{"formula": "amorphous SiO_x network with stoichiometry x = 1.75 (represented by Si40O70)", "case": "one H2 molecule, most stable location in one simulation box, center-to-nearest-atom distance in undisturbed glass: 3.14 Å, shortest contact: H···O 2.94 Å", "xc": "r2SCAN+rVV10", "remark": "not checked against measurements; the glass is a bond-switching model", "solution energy (from the free gas, negative if bound) [eV]": -0.14, "zero-point correction to the solution energy [eV]": 0.05}
{"formula": "hafnium nitride", "sg": "Fm-3m, #225", "case": "randomly distributed substitutional O on N sites, 2.9 defects per 100 lattice sites, i.e. 6% of the N sublattice, static lattice, directionally averaged", "xc": "PBEsol + Kubo-Greenwood", "remark": "not checked against measurements", "residual resistivity [μΩ cm]": 8.5, "residual resistivity per defect concentration [μΩ cm per % of sites]": 2.9}
{"formula": "HfCl4 on fluorinated m-HfO2(001) (7.6 bridging F/nm²)", "case": "intact molecule, surface coverage 0.95 nm^-2", "xc": "RPBE-D3//r2SCAN+rVV10", "remark": "not checked against measurements; one of several forms of this termination; the surface is metastable, as it has a lower form", "adsorption energy (negative if bound) [eV]": -1.71}
{"formula": "the gas-phase ion-pair formation e⁻ + BiBr3 → BiBr2⁺ + Br⁻ + e⁻", "xc": "r2SCAN-D4//ωB97X-D3(BJ)", "remark": "not checked against measurements", "thermochemical threshold energy at 0 K [eV]": 7.37}
{"formula": "the gas-phase dissociative ionization e⁻ + ScCl3(NHMe2) → ScCl3 + HNMe2⁺ + 2 e⁻", "xc": "r2SCAN-D4//ωB97X-D3(BJ)", "remark": "not checked against measurements", "thermochemical threshold energy at 0 K [eV]": 9.72}
{"formula": "isolated system of one neutral fluorine atom and one neutral calcium atom", "case": "lowest electronic state obtained, classical binary collision, repulsive part of the potential only, energy in the centre-of-mass frame", "xc": "scalar-relativistic ωB97M-V", "remark": "not checked against measurements", "momentum-transfer cross section (at 100 eV) [Å²]": 2.22, "momentum-transfer cross section (at 300 eV) [Å²]": 1.28, "momentum-transfer cross section (at 1000 eV) [Å²]": 0.607, "momentum-transfer cross section (at 3000 eV) [Å²]": 0.244}
{"formula": "shorted metal-ferroelectric-metal structure of Pca2_1 Hf0.5Zr0.5O2(001) with Ir(110) as top and bottom electrodes", "case": "8 cation planes thick, ordered alloy, fcc Ir strained to fit the film, abrupt single-domain model, polarization counted from cubic fluorite, polarized from bottom to top, with one O moved from the film's outermost layer into the electrode at the top interface, one per 79 Å², neutral cell, planes counted from the interface that the polarization points away from", "xc": "r2SCAN+rVV10", "remark": "not checked against measurements; an electrode reconstructed; the defect is spread over several sites", "mean cation Bader charge in cation plane 7 [e]": 2.66, "mean cation Bader charge in cation plane 8 [e]": 2.42}
{"formula": "aqueous [Pd(C3H4N2)(OH)(H2O)2]⁺", "case": "square planar, singlet, ligand bound by 1 ring N, protonated at ring N; ligand, in any protonation state: pyrazole", "xc": "ωB97M-V/SMD//B3LYP-D4 with no outer waters", "HOMO energy [eV]": -9.663, "LUMO energy (may be a diffuse state) [eV]": 0.069, "continuum solvation energy [kJ/mol]": -292.2, "dipole moment (about the center of mass) [D]": 7.77}
{"formula": "TiRh3", "sg": "Pm-3m", "case": "r2SCAN structure", "xc": "r2SCAN + Boltzmann transport with a constant mean free path", "remark": "not checked against measurements", "transverse orbital magnetoresistance Δρ/ρ (averaged over three axes, with field times mean free path at 100 T nm) [%]": 0.41, "transverse orbital magnetoresistance Δρ/ρ (averaged over three axes, with field times mean free path at 1000 T nm) [%]": 18, "longitudinal orbital magnetoresistance Δρ/ρ (averaged over three axes, with field times mean free path at 100 T nm) [%]": 0.14, "longitudinal orbital magnetoresistance Δρ/ρ (averaged over three axes, with field times mean free path at 1000 T nm) [%]": 3.8}
{"formula": "the gas-phase dissociative electron attachment e⁻ + AlH3(py) → AlH2(py) + H⁻", "case": "py: pyridine", "xc": "B2GP-PLYP-D3(BJ)//ωB97X-D3(BJ)", "remark": "not checked against measurements", "thermochemical threshold energy at 0 K [eV]": 2.92}
{"formula": "TiN(001)/a-HfO2/TiN(001) stack with 5.2 extra O atoms per nm²", "case": "Hf atom (bonded to 6 O at 1.96 to 2.20 Å and 1 N at 2.57 Å; 2.1 Å from the defect's centre; 2.5 Å into the amorphous HfO2 from the electrode's outer plane) at an O vacancy (2.1 Å into the amorphous HfO2 from the electrode's outer plane) in a stack", "xc": "r2SCAN ΔSCF", "remark": "atoms' shifts narrowly missed their lab check; one small model of the interface; the stack has a lower, rebuilt form; includes a wider rearrangement of the stack; atoms move off their sites; the shift's zero is unsure by a few tenths of an eV; the frozen core made Hf's shifts 21% too large in test molecules", "core-level Hf 4f binding-energy shift (relative to the mean line 3 to 5.5 Å from the metal in the amorphous HfO2 without the defect) [eV]": -0.12}
{"formula": "Cu(CH3N(CH3)CH2CH(CH2)O) adsorbed on Al-terminated θ-CuAl2(001)", "xc": "optB88-vdW//rev-vdW-DF2", "remark": "the same calculation in rev-vdW-DF2 missed its lab check", "formation energy (against Cu(s), CH4(g), H2O(g), NH3(g) and H2(g)) [eV]": 2.69}
{"formula": "Σ37 (743)[-111] symmetric tilt grain boundary in bcc Ta", "xc": "RPBE", "remark": "not checked against measurements; the work of separation may be too high; may not be converged; may depend on the cell's size", "work of separation [J/m²]": 4.30}
{"formula": "pentatitanium trisilicide", "sg": "P63/mcm, #193", "case": "Au impurity, chemical potentials bounded by the elemental phases or spontaneous vacancy formation, competing compounds not considered", "xc": "optB86b-vdW on r2SCAN geometries", "remark": "the same calculation in r2SCAN missed its lab check", "equilibrium activation energy of diffusion by Ti vacancies, from its most stable site (Ti-rich) [eV]": 6.98, "equilibrium activation energy of diffusion by Ti vacancies, from its most stable site (Si-rich) [eV]": 3.98}
{"formula": "4H-SiC", "sg": "P63mc", "case": "N on C's site, 4H polytype, hexagonal (h) C site, charge +1, no free-carrier scattering, 1e20 defects/cm³, averaged over directions", "xc": "PBEsol (partly with r2SCAN force constants) + T-matrix and Boltzmann transport", "remark": "the same calculation in r2SCAN missed its lab check on dopants that give free carriers; the defect's scattering is probably a little low", "lattice thermal conductivity at 300 K (with only the defect's force-constant change) [W/(m K)]": 412}
{"formula": "Si(100)-2×1 surface saturated with H–Si–Si–NH2 dimers, all oriented the same way within a row", "case": "surface N atom (bonded to 2 H and Si, and to Si of the adsorbate; donating an H bond to N; level with the adsorbate-free surface's top heavy atom) beside intact adsorbed SiH2Cl2, θ = 0.85 nm⁻²", "xc": "r2SCAN ΔSCF on r2SCAN+rVV10 geometries", "remark": "its lab check passed, but had no case like this; at best metastable, as a reacted form is lower", "core-level N 1s binding energy (from the vacuum level of the adsorbate-free surface, calibrated to one measured line) [eV]": 403.18}
{"formula": "random bcc W0.25Mo0.75 alloy", "xc": "r2SCAN", "mean Bader charge of Mo [e]": 0.05, "mean Bader charge of W [e]": -0.14}
{"formula": "Al(CH3)2F* → Al(CH3)2* + F* on Rh(111)", "xc": "r2SCAN+rVV10//rev-vdW-DF2", "remark": "the same calculation in rev-vdW-DF2 missed its lab check; the slab's lower magnetic state isn't used", "activation barrier from the adsorbed reactant [eV]": 1.52, "energy of the transition state relative to the gas-phase reactant [eV]": -0.90}
{"formula": "P at the (11-23)[1-100] symmetric tilt grain boundary in hcp Ru", "case": "dopant on Ru site, 3.63 dopant atoms/nm²", "xc": "PBEsol + Landauer transport", "remark": "the same calculation in r2SCAN missed its lab check on pure metals' clean boundaries; the solute changed the boundary's structure; may not be converged", "specific resistance added to the clean boundary's [fΩ m²]": 0.214, "specific resistance [fΩ m²]": 0.862, "mean electron reflection probability [%]": 59.9, "Landauer conductance per area [×10¹⁵ S/m²]": 0.6947}
{"formula": "β-Ga2O3", "sg": "C2/m", "case": "interstitial H next to interstitial O, in its lowest form at each charge", "xc": "r2SCAN", "remark": "not checked against measurements", "relaxation volume (charge -1, Fermi level at the valence band top) [Å³]": 16.2, "relaxation volume (charge -1, Fermi level at the conduction band bottom) [Å³]": 9.0, "slope of the formation energy with tensile biaxial strain in the (001) plane (charge -1, Fermi level at the valence band top) [meV/%]": -278, "slope of the formation energy with tensile strain under uniaxial stress along [100] (charge -1, Fermi level at the valence band top) [meV/%]": -70}
{"formula": "the gas-phase dissociative ionization e⁻ + GeMe → Ge + CH3⁺ + 2 e⁻", "xc": "r2SCAN-D4//ωB97X-D3(BJ)", "remark": "not checked against measurements; an atom's spin-orbit lowering may be too small", "thermochemical threshold energy at 0 K [eV]": 12.65}
{"formula": "α-cristobalite SiO2(101) slab terminated by 4.9 single Si–OH groups per nm² of surface", "case": "etch step (*O)3Si(NH2) + H2O(g) → (*O)3Si(OH) + NH3(g) (H2O replacing NH2), in-plane cell area of 1.63 nm²", "xc": "rev-vdW-DF2//r2SCAN+rVV10", "remark": "r2SCAN+rVV10 missed its lab check on barriers", "activation barrier (from the adsorbed state) [eV]": 1.40, "transition-state energy (relative to the separated reactants) [eV]": 0.70, "reverse barrier (from the adsorbed products) [eV]": 1.21}
{"formula": "3-atom molybdenum nucleus on the graphene surface", "case": "energetically best mounded or standing shape", "xc": "r2SCAN+rVV10", "remark": "the program warned about an electronic state", "shortest Mo-Mo distance within the cluster [Å]": 2.15, "shortest distance to a surface C atom [Å]": 2.29, "net Bader charge on the cluster [e]": 0.93, "net Hirshfeld spin moment on the cluster [μB]": 0.6, "adhesion energy against the free cluster frozen in this shape (positive if bound) [eV]": 2.00}
{"formula": "clean Si0.5Ge0.5(001)-2×1", "case": "band of the Si-H stretch of SiH bonded to two Cl and Si (one mode per cell) at the reacting site after the step SiH2Cl2(g) → SiHCl2* + H* (at the two atoms of one dimer (bare Si and bare Si)), simulation cell of 2.5 nm²", "xc": "r2SCAN+rVV10", "remark": "the product may have lower forms", "mean length of the stretching bonds [Å]": 1.481, "Cartesian force constant between the bond's two atoms (along the bond) [eV/Å²]": 17.1}
{"formula": "monoclinic ZrO2", "sg": "P21/c", "case": "C on O's site next to interstitial H, charge +1, at a 3-fold site of O, C1 symmetry, local vibrational mode: the 3rd highest of 3, mainly a stretch of O-C", "xc": "r2SCAN", "remark": "its lab check passed, but had no case like this", "isotope shift of the harmonic wavenumber (¹³C in place of ¹²C at the defect's C) [cm-1]": -20.9, "isotope shift of the harmonic wavenumber (¹⁸O in place of ¹⁶O at an O 1.50 Å from the defect's C) [cm-1]": -14.3}
{"formula": "the reaction cyclo[C(CH2CH3)CH2CH2CHCH]* → EtCpH* + H* on Co/Si-terminated CoSi2(110)", "case": "EtCpH: 1-ethylcyclopentadiene", "xc": "r2SCAN+rVV10//rev-vdW-DF2", "remark": "the same calculation in rev-vdW-DF2 missed its lab check", "activation barrier from the adsorbed reactant [eV]": 0.51}
{"formula": "cobalt monosilicide(110) slab", "sg": "P213, #198", "case": "outer planes as cut: Co/Co/CoSi/Si at depths of 0.0/0.2/0.9/1.5 Å", "xc": "RPBE//rev-vdW-DF2", "remark": "not checked against measurements", "work function [eV]": 4.28, "measured": "CoSi (P213): work function = 4.87 eV (polycrystal)"}
{"formula": "β1-trinickel silicide", "xc": "LAK", "remark": "not checked against measurements", "ballistic conductance per area (across the (001) plane) [×10¹⁵ S/m²]": 0.313, "ballistic conductance per area (across the (110) plane) [×10¹⁵ S/m²]": 0.348, "ballistic conductance per area (across the (111) plane) [×10¹⁵ S/m²]": 0.351, "ballistic conductance per area (mean over all planes) [×10¹⁵ S/m²]": 0.342}
{"formula": "second transition state in the aqueous oxidation of the Si-Si bond of SiH(SiH3)2-SiH3 (a cluster model of silicon) by H2O2 with HF", "case": "3 further explicit waters, etchant at 1 mol/L, its parts already together, multistep oxidation; at this point: Si-O forms, Si-Si breaks, O-O breaks and 2 H transfers", "xc": "B3LYP-D4/C-PCM", "Si-Si distance (bond to the leaving group) [Å]": 2.446, "magnitude of the imaginary frequency [cm-1]": 510, "Si-O distance (forming bond) [Å]": 2.601, "angle between the forming bond and the bond to the leaving group [degrees]": 43}
{"formula": "gas-phase reaction La(iPr-amd)3 + H2O → La(OH)(iPr-amd)2 + HiPr-amd", "case": "iPr-amd: N,N'-diisopropylacetamidinato", "xc": "PBE0-D3(BJ)", "remark": "not checked against measurements", "reaction enthalpy at 298 K [kJ/mol]": 21.7, "reaction entropy at 298 K and 1 bar [J/(mol K)]": 83}
{"formula": "the aqueous equilibrium [Cr(H2O)6]³⁺ + C2O4²⁻ ⇌ [Cr(C2O4)(H2O)4]⁺ + 2 H2O", "case": "ligand, in any protonation state: oxalate", "xc": "ωB97M-V/C-PCM//B3LYP-D4 with no outer waters", "remark": "the same calculation in ωB97M-V/SMD missed its lab check", "log10 of the binding constant at 25 °C": 39.2}
{"formula": "LiPd2Tl", "sg": "I4/mmm, #139", "case": "cell and coordinates from the r²SCAN meta-GGA", "xc": "HSE06", "product ρλ of resistivity and mean free path (constant mean free path, along a) [×10⁻¹⁶ Ω m²]": 17.5, "product ρλ of resistivity and mean free path (constant mean free path, along c) [×10⁻¹⁶ Ω m²]": 7.76, "product ρλ of resistivity and mean free path (constant mean free path, from the conductivity's mean over directions) [×10⁻¹⁶ Ω m²]": 12.3}